Computed values

AM05 gives CsCd4Bi3 in P4/mmm (-1.2% uniaxial strain along [110]) a V/N of 33.3 Å³/atom.
SevenNet-0 (machine-learned potential) predicts that Sr2La2NiW2O12 in R-3m (at p = 10 GPa) has a V/N of 12.1 Å³/atom.